- cubic boron phosphide, substitutional antimony impurity at the boron site ($\mathrm{Sb_{B}}$), uncharged: HSE06 hybrid DFT (remark: rough, as its electronic state depends on the k-points) on-site spring constant k$_{min}$ of antimony in the most compliant direction 20.3 eV/Å², Sb self-force constant in the principal direction of intermediate stiffness 21.3 eV/Å², on-site spring constant k$_{max}$ of antimony in the direction of greatest stiffness 21.3 eV/Å²
- 4H-silicon carbide (No. 186), substitutional antimony impurity at the carbon site ($\mathrm{Sb_{C}}$), 4H, hexagonal C site, charge state +1: HSE06 hybrid DFT (remark: from a small supercell, whose images affect the defect strongly) on-site spring constant k$_{min}$ of antimony in the most compliant direction 28.9 eV/Å², Sb self-force constant in the principal direction of intermediate stiffness 29.4 eV/Å², on-site spring constant k$_{max}$ of antimony in the direction of greatest stiffness 29.4 eV/Å²
- monoclinic gallium oxide, substitutional antimony impurity at the gallium site ($\mathrm{Sb_{Ga}}$), q = +2 defect at the Ga(oct) position: DFT (PBEsol) on-site spring constant k$_{min}$ of antimony in the most compliant direction 30.3 eV/Å², Sb self-force constant in the principal direction of intermediate stiffness 36.9 eV/Å², on-site spring constant k$_{max}$ of antimony in the direction of greatest stiffness 40.5 eV/Å²